First-principles data

Task: estimate the r2SCAN+rVV10 result for a C atom (bonded to N and 3 C; one of 2 alike) of intact adsorbed SiH2(NHtBu)2 on fluorinated (-111) surface of monoclinic HfO2 with 18.3 F atoms per nm² (surface concentration Γ = 0.76 nm⁻²) (remark: the surface is metastable, as it has a lower form; a bond of the surface opens).
Answer: r(C-N) 1.49 Å, bond distance R(C–C) 1.53 Å and vertical position with respect to the top non-H surface atom prior to adsorption 2.5 Å